*RuCl4 → *RuCl3 + *Cl on CH3*-precovered Ru(0001), 5.9 CH3* nm⁻², supercell area of 1.02 nm² | optB88-vdW//rev-vdW-DF2 (remark: the same calculation in rev-vdW-DF2 missed its lab check on clean surfaces' barriers; the saddle has no imaginary mode on a rigid slab; the layer rearranges into a higher form than its reference, and a lower one may exist) | activation barrier relative to the adsorbed reactant: 0.23 eV | E_TS relative to the gas-phase reactant: -4.18 eV | coverage-induced shift of the transition-state energy from its clean-surface value, both relative to the gas phase: 1.59 eV
the reaction Rh(cod)(Cp)* → Rh(cyclo[CH2CH2CHCHCH2CHCHCH])(Cp)* + H* on Rh(211) precovered with 7.9 NH per nm², 1.78 nm² cell, cod: 1,5-cyclooctadiene | rev-vdW-DF2 (remark: this method missed its lab check on clean surfaces' barriers) | activation barrier relative to the adsorbed reactant: 1.24 eV
reaction HfHCp(NH)Cl* → HfH(NH)Cl* + (Cp)* on Hf/N-terminated HfN(100) | rev-vdW-DF2 (remark: this method missed its lab check; a much lower path may exist) | activation barrier relative to the adsorbed reactant: 1.58 eV
surface reaction CN(ad) → C(ad) + N(ad) on Mo(321) with coadsorbed carbon at 9.0 atoms/nm², supercell area of 1.11 nm² | optB88-vdW//rev-vdW-DF2 (remark: the same calculation in rev-vdW-DF2 missed its lab check on clean surfaces' barriers; the surface itself rearranges; the search may have missed a lower arrangement of the layer; may include a further rebuilding of the surface) | activation barrier relative to the adsorbed reactant: 1.47 eV | activation energy of the reverse reaction from the separately adsorbed products: 1.99 eV | coverage-induced shift of the transition-state energy from its clean-surface value, both relative to the gas phase: 1.03 eV
splitting of an adsorbed C2H6 molecule into 2 CH3 adspecies on Ir(100) | RPBE//rev-vdW-DF2 (remark: only an estimate, as no saddle converged; the reactant is unbound in this method, so this means little) | activation barrier relative to the adsorbed reactant: 1.73 eV
the reaction Al(CH3CH(CH2)CH3)2Cl* → Al(CH3CH(CH2)CH3)2* + Cl* on Al-terminated NiAl(100) | r2SCAN+rVV10//rev-vdW-DF2 (remark: the same calculation in rev-vdW-DF2 missed its lab check) | activation barrier relative to the adsorbed reactant: 0.30 eV | E_TS relative to the gas-phase reactant: -2.11 eV
reaction Ni(dmap)2* → Ni(dmap)* + dmap* on Ni/Si-terminated NiSi(111) precovered with 3.9 CH3 per nm², 1.54 nm² cell, dmap: 1-dimethylamino-2-propoxide | rev-vdW-DF2 (remark: this method missed its lab check on clean surfaces' barriers; a bond is so stretched that an adsorbate may be little more than its pieces; the barrier may be far too high, as the path may not begin at the reactant's lowest pose; the saddle has no imaginary mode on a rigid slab; the layer rearranges into a higher form than its reference, and a lower one may exist; DFT didn't follow the whole path) | activation barrier relative to the adsorbed reactant: 2.15 eV